DFT results

With HSE06 ΔSCF on r²SCAN+rVV10 geometries, we obtain for a Hf atom (bonded to 4 N, and to 2 Si of the surface) of intact adsorbed Hf(NEtMe)4 on Si(100)-p(2×2) (clean, buckled dimers) (surface coverage 0.42 nm⁻²) (remark: not checked against measurements; less sure, as electrons probably drifted into a level that the hole pulls down; less sure for a transition metal in a compound) a ΔBE(Hf 4f7/2) vs. Hf bonded to 4 N in Hf(NEtMe)4(g) of 1.02 eV.
With RPBE, we obtain for ZrN (zirconium nitride) (space group Fm-3m) (under [221] uniaxial tensile stress) (remark: not checked against measurements) an engineering strain corresponding to the ideal tensile strength of 30 %.
With PBE0-D3(BJ)//ωB97X-D3(BJ), we obtain for the gas-phase dissociative ionization e⁻ + Se(OH)(OtBu) → Se(OtBu)⁺ + OH + 2 e⁻ (remark: not checked against measurements) a 0 K thermochemical threshold energy of 10.92 eV.
Calculations on an O atom (bonded to 1 In, 1 Ga and 3 Zn; 2.93 Å from the defect) at interstitial H (charge -1; as H on metal; nearest metals Zn at 1.6 Å, Zn at 1.8 Å, Zn at 2.9 Å, In at 3.3 Å and Ga at 3.5 Å) in non-crystalline In–Ga–Zn oxide with [In]:[Ga]:[Zn] = 1:2:1 with DFT (r2SCAN) (remark: such values missed their lab check; a learned potential made the glass; usually not the lowest form at this charge; includes a lasting rearrangement of the glass) yield a C_Q (e²qQ/h) of ¹⁷O of 1.24 MHz and an asymmetry parameter of the nuclear quadrupole interaction of 0.83.
Calculations on the reaction OH* + NH3 → NH2* + H2O (surface group's replacement) on α-cristobalite SiO2(101) with 4.9 single silanols per nm² (1.63 nm² cell) with r²SCAN+rVV10 yield a TS bond length of the new H-O bond of 1.50 Å, a TS bond length of the new Si-N bond of 1.83 Å, a saddle-point distance R(N···H) of the bond broken in the reaction of 1.09 Å, a saddle-point distance R(Si···O) of the bond broken in the reaction of 2.44 Å and a lower bound on the magnitude of the TS imaginary frequency of 264 cm-1.
Calculations on an added O atom (bonded to 1 O at 1.22 Å and 1 Al at 2.24 Å with an angle of 116°; 0.6 Å into the amorphous Al2O3 from the interface) at interstitial O (charge +2; spin moment 2 μB; 0.6 Å into the amorphous Al2O3 from the interface) in a stack of interface model of orthorhombic Hf0.5Zr0.5O2(100) on a-Al2O3 with hybrid DFT (HSE06) (remark: one small model of the interface; the alloy is an ordered stand-in; a lower structure may be missing) yield a ground-state IAO charge of O of 0.14 e.
Calculations on an In atom (with a share of the trapped electrons; neighbours O at 2.14, 2.20, 2.31 and 2.34 Å; nearest metal Zn at 2.75 Å; 1.69 Å from the defect) at an O vacancy with one H 4.3 Å away (charge -1; as H on metal; the missing O was bonded to 2 In and 2 Zn; the metals nearest to the vacant site are In at 1.7 Å, Zn at 1.9 Å, Zn at 2.0 Å, Zn at 2.6 Å and Zn at 3.3 Å) in non-crystalline In–Ga–Zn oxide with [In]:[Ga]:[Zn] = 1:1:2 with HSE06 on r²SCAN geometries (remark: such values missed their lab check, which had only other elements; a learned potential made the glass; it may ionize in a larger cell; metals trap two of the electrons, and in HSE06 such forms are almost never as stable as charge +1; includes a lasting rearrangement of the glass; the sign means little, as η is near 1) yield a ¹¹⁵In C_Q of -164 MHz and an asymmetry parameter of the nuclear quadrupole interaction of 0.94.
Calculations on tantalum in an interstitial position in β-Si3N4 (total magnetic moment 3 μB for q = +2 and 2 μB for q = +1) with HISS yield a ΔQ (+2/+1) of 0.93 amu^½ Å and a largest atomic displacement between the +2 and +1 charge states of 0.08 Å.
With DFT (PBEsol), we obtain for SiC (space group P63mc) (6H, (10-10)[-12-10] shear, all other stress components relaxed) (remark: the same calculation in r2SCAN missed its lab check) an ideal shear strength (first maximum of the true stress) of 32.3 GPa.
With rev-vdW-DF2, we obtain for the dissociation of adsorbed CH2C(CH2)N into adsorbed CH2CN and CH2 on the Al-terminated NiAl(100) surface (remark: this method missed its lab check) an activation energy from the adsorbed reactant of 2.47 eV.
Calculations on (111) cleavage with H occupying interstitial sites on the fracture plane in Ir (space group Fm-3m) (1 H per 2 primitive in-plane unit cells (planar density 7.82 × 10¹⁴ cm⁻²), electrically neutral cell, cleaved between layers initially 2.22 Å apart, H on the relaxed fracture surface) with DFT (r2SCAN) yield a work function (of the face with H) of 5.47 eV.
Calculations on the pre-reactive complex for the protonolysis reaction Al(CH3)2(NH2) + NH3 → Al(CH3)(NH2)2 + CH4 in the gas phase (singlet state) with r²SCAN-D4//ωB97X-D3(BJ) (remark: not checked against measurements) yield an enthalpy relative to the separated reactants at 298 K of -85.5 kJ/mol.
Calculations on InSb:Sn (F-43m, N_Sn = 2.3×10²⁰ cm⁻³, 1.56% of In sites) (neutral dopants in a periodic supercell, lattice constants fixed at the undoped r2SCAN+rVV10 values, without SOC) with TASK on r²SCAN geometries (remark: the same calculation in HSE06 missed its lab check) yield a ΔEBM (pristine host, rigid-band model, equal electron density) of 0.963 eV, an optical mass m_opt of the unperturbed host bands filled to the same electron concentration of 0.175 m0 and an unscreened intraband plasma energy ħω_p of the dopant-free host with the Fermi level rigidly shifted to the same electron density of 1.33 eV.
Calculations on a pair made of hydrogen in an interstitial position and hydrogen in an interstitial position in cubic Y2O3 (space group Ia-3) (charge -1, spin 1/2, about C3 symmetry, nucleus: Y with 6 O at 2.26 to 2.32 Å and 1 H at 2.46 Å, 2.46 Å from the atom with the most spin, mean of 3 alike) with PBEsol on HSE06 geometries (remark: this charge is never the stable one; the isotropic part lacks core polarization) yield a ⁸⁹Y isotropic hyperfine coupling constant of 5.54 MHz and a ⁸⁹Y uniaxial hyperfine constant (A∥ − a_iso)/2 of -0.18 MHz.
With HSE06-D3(BJ)//r²SCAN+rVV10 with a ωB97M-V cluster correction, we obtain for the etch step (*Si)SiCl3 + H(g) → *Si• + SiHCl3(g) (H• breaking the last Si-Si back bond; once the site has reacted with 2 Cl2) on Si0.5Ge0.5(100)-(2×1) with one Cl per dimer atom (initial coordination shell of one Si at the site: 3 Cl at 2.05, 2.06 and 2.06 Å, 1 Si at 2.46 Å, supercell area 1.22 nm²) (remark: r2SCAN+rVV10 missed its lab check on barriers; includes the strain of a crowded layer; one random arrangement of the alloy; semilocal DFT tends to lower or remove radicals' barriers; the saddle covers only part of the step) an energy barrier from the adsorbed state of 0.46 eV and an energy of the transition state relative to the isolated reactants of 0.49 eV.
With PBE0-D3(BJ) on r²SCAN+rVV10 geometries, we obtain for the reaction Sn-O + H2 → Sn-H + H-O of one molecule with one Sn-O bond in vitreous SnO2 (representative scissile bond of 2.03 Å, attacked Sn center 6-fold coordinated by O, departing O 3-fold by Sn, angled 107° and 127° from that bond) (remark: barely checked against measurements; a learned potential made the glass; probably about 0.2 eV too low, to judge by coupled cluster on molecules; the search is unsure in glasses with a metal; reducing the cations instead may be far more favourable; the attacked bond doesn't fully break) a transition-state energy relative to the gas-phase molecule and pristine glass of 2.13 eV and an Ea (from the molecule's lowest state next to the bond) of 1.86 eV.
With DFT (r2SCAN), we obtain for HfSi2 (hafnium silicide) (space group Cmcm) (C49 structure, axes c < a < b, in tension along [100], other stresses relaxed) (remark: this method missed its lab check; in r2SCAN an instability sets in before the peak) an ideal strength in tension (first peak of the true stress vs. strain curve) of 24.5 GPa and a σ_ideal/E of 0.116.
Calculations on Sn_Ga at the Ga core of the Frank partial bounding an intrinsic stacking fault in GaAs (gallium arsenide) (space group F-43m) (Burgers vector b = 1/3⟨111⟩, dislocation line ∥ ⟨110⟩, stacking fault plane (111), most stable core found, defect spacing along the line 16.0 Å) with HSE06 on r²SCAN geometries (remark: not checked against measurements; includes the potential of a charged line, which depends on the cell) yield a (+1/-1) transition level above the bulk valence band maximum for the defect at the dislocation core of 0.91 eV.
Calculations on the removal of one surface atom as WOF4(g) on W(110)-(2×1)-O (0.5 ML, threefold hollow sites) after adsorption of 21.2 F atoms/nm² (cell area 1.13 nm²) with RPBE//r²SCAN+rVV10 (remark: not checked against measurements; a rebuilt layer, which a real surface needn't reach; an upper bound) yield a removal energy at the easiest site found, with any ligands taken from the surface of -0.54 eV.
Calculations on a pair made of a calcium atom occupying a gallium lattice site and a germanium atom occupying a gallium lattice site in GaN (gallium nitride) (charge 0, atom: N with 1 Ge at 1.83 Å, 2 Ga at 1.93 Å and 1 Ca at 2.25 Å, 1.8 Å from the defect) with HSE06 ΔSCF on r²SCAN geometries (remark: such values missed their lab check) yield a ΔBE(N 1s) vs. defect-free bulk of -0.24 eV.
Calculations on an O atom (bonded to 2 In and 2 Ga; 2.90 Å from the defect) at interstitial H (charge -1; as H on metal; nearest metals Ga at 1.7 Å, In at 1.9 Å, Ga at 3.1 Å, Ga at 3.2 Å and In at 3.2 Å) in amorphous In-Ga-O with In:Ga = 1:2 with DFT (r2SCAN) (remark: such values missed their lab check; a learned potential made the glass; usually not the lowest form at this charge; includes a lasting rearrangement of the glass) yield a C_Q (e²qQ/h) of ¹⁷O of -2.80 MHz and an asymmetry parameter of the nuclear quadrupole interaction of 0.78.
With rev-vdW-DF2, we obtain for the surface dissociation step SiHF3* + * → SiF3* + H* on Co/Si-terminated CoSi2(110) (remark: not checked against measurements) a ΔE_rxn (species adsorbed separately) of -0.75 eV.
Calculations on a pair made of a fluorine atom occupying an oxygen lattice site and a fluorine atom occupying an oxygen lattice site in α-Al2O3 (space group R-3c) (charge +1, spin 1/2, about C2 symmetry, nucleus: O with 4 Al at 1.80 to 1.99 Å, 1.8 Å from the atom with the most spin, mean of 2 alike, the higher in isotropic coupling's size of 2 such) with hybrid DFT (HSE06) (remark: this charge is never the stable one) yield a local p-channel spin population (PAW-sphere projection) of 0.004 electrons.
Calculations on an O atom (neighbours Zn at 1.92 Å (which has 4 O), Zn at 1.95 Å (3 O), Zn at 1.98 Å (4 O), Zn at 2.05 Å (4 O); 2.71 Å from the defect) at an O vacancy (charge 0; the missing O was bonded to 1 In and 3 Zn; nearest metals Zn at 1.5 Å, Zn at 1.5 Å, In at 2.1 Å, Zn at 2.5 Å and Zn at 3.0 Å) in amorphous In-Zn-O with In:Zn = 1:3 (1 eV broadening, energies calibrated against the measured ZnO peak) with r²SCAN with a full core hole (remark: such values missed their lab check; a learned potential made the glass; it may ionize in a larger cell) yield an O K-edge absorption onset at a cross section of 0.25 Mb of 531.84 eV, an intensity-weighted mean energy of the O K-edge absorption (528–548 eV) of 538.55 eV, an E_peak (O K-edge XAS, peak 1 of 2) of 534.4 eV and a photon energy of O K-edge absorption peak 2 of 2 of 536.8 eV.
Calculations on Ti(CH3)Cl3 + SiH2Cl2 → TiHCl3 + SiHCl2CH3 (gas-phase ligand exchange) with r²SCAN-D4//ωB97X-D3(BJ) (remark: not checked against measurements) yield a ΔH‡(298 K) relative to separated reactants on the singlet surface of 92.6 kJ/mol.
With detailed balance with unit sticking on r²SCAN+rVV10//rev-vdW-DF2, we obtain for Mo(PF3)6(ads) on Mo3Si(110) with Si termination (remark: the same calculation in rev-vdW-DF2 missed its lab check on binding energies) a desorption rate constant at 200 °C, log10(k/s⁻¹) of 11.5, a desorption rate constant at 300 °C, log10(k/s⁻¹) of 12.5 and a desorption rate constant at 400 °C, log10(k/s⁻¹) of 13.2.
Calculations on a platinum atom occupying an indium lattice site in bixbyite In2O3 (S6 In site, +2 charge, spin-polarized with 1 unpaired electron(s)) with DFT (r2SCAN) (remark: sensitive to a small gap between the defect's levels) yield a Pt–O stretching force constant for the 2 nearest O neighbors of 10.9 eV/Å², a k_stretch(Pt–O) for the 3rd–4th nearest O of 10.2 eV/Å² and a Pt–O stretching force constant for the 5th to 6th nearest O atoms of 9.9 eV/Å².
With DFT (r2SCAN), we obtain for cleavage along the (111) plane of intermetallic Cu3Pd (space group Pm-3m) (AuCu₃-type structure, d = 2.12 Å at the cleavage plane, both halves Cu+Pd-terminated) (remark: not checked against measurements) a relaxed work of separation W_sep in the 1×1 surface cell (both surfaces combined) of 3.01 J/m², an unrelaxed work of separation (both surfaces combined) of 3.04 J/m², a maximum traction under rigid separation of 22.0 GPa, a separation δ at maximum traction of 0.45 Å and an unrelaxed cleavage energy per broken bond of 0.37 eV.
Calculations on the aqueous [Co(C3H4N2)2(OH)(H2O)2]⁺ ion (trigonal bipyramidal, quartet, ligand bound by 2 ring N, protonated at ring N ×2; ligand, in any protonation state: imidazole) with ωB97M-V/SMD//B3LYP-D4 with no outer waters yield an E(HOMO) of -9.250 eV, a lowest virtual orbital energy εL (possibly a diffuse state) of 0.716 eV, a solvation energy from a continuum solvent model of -291.0 kJ/mol and a μ (center-of-mass origin) of 8.26 D.
With HSE06 ΔSCF on r²SCAN+rVV10 geometries, we obtain for a C atom (in C4H10AlO; bonded to 3 H and Al) of the adsorbed product of the step O-H* + AlMe2(OiPr) → O-AlMe(OiPr)* + CH4 on hydroxylated β-Ga2O3(010), with 5.8 terminal OH and 5.8 bridging OH per nm² (coverage 0.73 per nm²) (remark: its lab check passed, but had no case like this; the product may have lower forms) a C 1s BE (vs. E_vac of the adsorbate-free surface, one-point calibration to experiment) of 288.39 eV.
With r²SCAN with HSE06 band edges, we obtain for a cadmium atom occupying a barium lattice site in rhombohedral BaTiO3 (space group R3m) (remark: the carriers may be the host's own; a charge may not be stable; a further charge may be stable) a highest stable charge q of 2 e.
Calculations on a freestanding (111) thin film (t = 3.95 nm) of Rh (space group Fm-3m) (conduction along [1-21] at 300 K, 18 atomic planes thick) with RPBE on rescaled r²SCAN geometries (remark: not checked against measurements; functionals differ widely on its moments) yield a conductance per unit width in the ballistic limit (Fermi energy shifted by -0.2 eV) of 94.6 G₀/nm, a conductance per unit width in the ballistic limit (Fermi energy shifted by -0.1 eV) of 92.3 G₀/nm, a conductance per unit width in the ballistic limit (Fermi energy shifted by +0.1 eV) of 91.3 G₀/nm and a conductance per unit width in the ballistic limit (Fermi energy shifted by +0.2 eV) of 91.2 G₀/nm.